Computed values

Ga8SeS7, 2D sheet by HSE06@PBE (remark: doubtful) => E_vac − E_CBM 3.41 eV